| formula | space group | case | method | remark | result |
|---|---|---|---|---|---|
| tetragonal Y2Sb | I4/mmm, no. 139 | silicon replacing antimony (SiSb), substituted fraction x = 1/10 | r2SCAN+D3(BJ)-ATM+SOC | - | mean density of states in a window of roughly ±0.4 eV centred on E_F 1.006 states/eV per atom |
| tetragonal CoIn2 | I4/mcm, no. 140 | - | r2SCAN | doubtful | mean density of states in a window of roughly ±0.4 eV centred on E_F 0.627 states/eV per atom |
| tetragonal Pt2Co3NiCu2Ru8 | I4mm, no. 107 | - | r2SCAN | doubtful: the cell isn't fully relaxed | mean density of states in a window of roughly ±0.4 eV centred on E_F 1.103 states/eV per atom; spin polarisation of the electronic states near the Fermi level 7.98 %; max. atomic spin moment m_s 1.870 Bohr magnetons |
| tetragonal Ca2LaAlN | P4/mmm, no. 123 | neutral calcium-on-lanthanum antisite defect (CaLa), 30 atoms per supercell | PBEsol | - | mean density of states in a window of roughly ±0.4 eV centred on E_F 0.758 states/eV per atom |
| monoclinic Y2HfZrN4 | P2/m, no. 10 | neutral yttrium vacancy (VY) (site 1 of 2), 64 atoms per supercell | HSE06 | doubtful | mean density of states in a window of roughly ±0.4 eV centred on E_F 0.165 states/eV per atom |
| monoclinic TiMoGe4 | C2/m, no. 12 | - | PBEsol | - | mean density of states in a window of roughly ±0.4 eV centred on E_F 0.381 states/eV per atom |
| monoclinic ordered Sn0.5Ge0.4Si0.1 | Cm, no. 8 | antimony replacing tin (SbSn) (site 5 of 5), 4% Sb-doped | PBEsol | - | mean density of states in a window of roughly ±0.4 eV centred on E_F 0.148 states/eV per atom |
| rhombohedral BaCu2In | R-3m, no. 166 | - | HSE06 | - | mean density of states in a window of roughly ±0.4 eV centred on E_F 0.440 states/eV per atom |
| hexagonal Sr2Mg6Zn3 | P-62m, no. 189 | - | HSE12s | - | mean density of states in a window of roughly ±0.4 eV centred on E_F 0.522 states/eV per atom |
| tetragonal ordered RuGe0.5Sn0.5 | P4/mmm, no. 123 | neutral ruthenium vacancy (VRu), 32 atoms per supercell | r2SCAN | - | mean density of states in a window of roughly ±0.4 eV centred on E_F 0.321 states/eV per atom |
| trigonal HfZrSn | P31m, no. 157 | sodium replacing hafnium (NaHf), substituted fraction x = 1/9 | SOGGA | - | mean density of states in a window of roughly ±0.4 eV centred on E_F 0.670 states/eV per atom |
| tetragonal Fe5Ir4 | I4/mmm, no. 139 | - | PBEsol | not the ground state | mean density of states in a window of roughly ±0.4 eV centred on E_F 1.343 states/eV per atom; spin polarisation of the electronic states near the Fermi level 1.11 %; arithmetic mean of the Voigt and Reuss shear moduli 153.1 GPa; E_Hill 378.5 GPa; C11 477.4 GPa; C12 112.4 GPa |
| trigonal Nb3Mo3CN5 | P3m1, no. 156 | neutral carbon-on-nitrogen antisite defect (CN) (site 5 of 5), 48 atoms per supercell | r2SCAN | - | mean density of states in a window of roughly ±0.4 eV centred on E_F 0.427 states/eV per atom |
| TaNi2Cu | Pmmn | - | PBEsol | - | mean density of states in a window of roughly ±0.4 eV centred on E_F 0.568 states/eV per atom |
| rhombohedral Ti7TaC4 | R3m, no. 160 | - | vdW-DF3-opt2 | - | mean density of states in a window of roughly ±0.4 eV centred on E_F 0.592 states/eV per atom |
| IrSn | P-3m1 | Na substituting for Sn, 1 in 18 | PBEsol | - | mean density of states in a window of roughly ±0.4 eV centred on E_F 0.467 states/eV per atom |
| monoclinic In4N3As | Cm, no. 8 | silicon replacing indium (SiIn) (next to 4 N), substituted fraction x = 1/16 | PBEsol | doubtful: this method may have relaxed the cell to another structure than the given one | mean density of states in a window of roughly ±0.4 eV centred on E_F 0.177 states/eV per atom |
| WNiP | P31m | As substituting for P (3-fold site), 1 in 9 | PBEsol | - | mean density of states in a window of roughly ±0.4 eV centred on E_F 0.591 states/eV per atom |
| tetragonal Ba3Pd4Au4 | I-42m, no. 121 | neutral gold-on-palladium antisite defect (AuPd), 33 atoms per supercell | r2SCAN | doubtful: the average over energy may be far from the value at the Fermi level itself, and can even change the other way | mean density of states in a window of roughly ±0.4 eV centred on E_F 0.218 states/eV per atom |
| orthorhombic Ba2AgO3 | Immm, no. 71 | - | HISS | - | mean density of states in a window of roughly ±0.4 eV centred on E_F 0.081 states/eV per atom; arithmetic mean of the Voigt and Reuss shear moduli 42.32 GPa; E_Hill 109.9 GPa; Poisson's ratio (Voigt–Reuss–Hill average) 0.298 |
| orthorhombic SrCu2O3 | Cmmm, no. 65 | cobalt replacing copper (CoCu), 8.33% Co-doped | PBEsol | - | mean density of states in a window of roughly ±0.4 eV centred on E_F 0.377 states/eV per atom; spin polarisation of the electronic states near the Fermi level -22.89 %; net spin magnetisation per cell 2.037 Bohr magnetons; max. atomic spin moment m_s 1.452 Bohr magnetons |
| trigonal IrNi2Sb6 | P-31m, no. 162 | platinum replacing nickel (PtNi), substituted fraction x = 1/6 | r2SCAN | - | mean density of states in a window of roughly ±0.4 eV centred on E_F 0.305 states/eV per atom |
| TaZn7 | Fm-3m | - | SG4 | - | mean density of states in a window of roughly ±0.4 eV centred on E_F 0.333 states/eV per atom |
| TaMoRh3Co3 | P-6m2 | neutral Rh-on-Co antisite, 24-atom cell | r2SCAN | - | mean density of states in a window of roughly ±0.4 eV centred on E_F 0.640 states/eV per atom; spin polarisation of the electronic states near the Fermi level -22.52 %; max. atomic spin moment m_s 1.432 Bohr magnetons |
| tetragonal Mg3Sc12Zr | P4/mmm, no. 123 | cadmium replacing scandium (CdSc) (site 2 of 5), substituted fraction x = 1/24 | N12 | - | mean density of states in a window of roughly ±0.4 eV centred on E_F 1.704 states/eV per atom |
| La2OsFeSi4 | Pm | - | r2SCAN | - | mean density of states in a window of roughly ±0.4 eV centred on E_F 0.529 states/eV per atom |
| CoPt6In | Pmmm | Ni substituting for Co, 1 in 4 | r2SCAN | - | mean density of states in a window of roughly ±0.4 eV centred on E_F 0.805 states/eV per atom; spin polarisation of the electronic states near the Fermi level 5.92 %; net spin magnetisation per cell 1.098 Bohr magnetons; max. atomic spin moment m_s 2.374 Bohr magnetons |
| hexagonal Ba2PdCuP2 | P-6m2, no. 187 | neutral barium vacancy (VBa), 24 atoms per supercell | PBEsol | doubtful | mean density of states in a window of roughly ±0.4 eV centred on E_F 0.523 states/eV per atom |
| rhombohedral In4NAs2Sb | R3m, no. 160 | neutral interstitial hydrogen atom (H_{i}), 32 atoms per supercell | TM | - | mean density of states in a window of roughly ±0.4 eV centred on E_F 0.136 states/eV per atom |
| tetragonal RuZnSn4 | I4/mcm, no. 140 | neutral tin-on-zinc antisite defect (SnZn), 24 atoms per supercell | PBEsol | - | mean density of states in a window of roughly ±0.4 eV centred on E_F 0.393 states/eV per atom |
| monoclinic Ta2W2MoS10 | Cm, no. 8 | - | rVV10 | - | mean density of states in a window of roughly ±0.4 eV centred on E_F 0.264 states/eV per atom |
| tetragonal BaTeSe2 | P4mm, no. 99 | bismuth replacing selenium (BiSe), 3.12% Bi-doped | r2SCAN | doubtful | mean density of states in a window of roughly ±0.4 eV centred on E_F 0.207 states/eV per atom |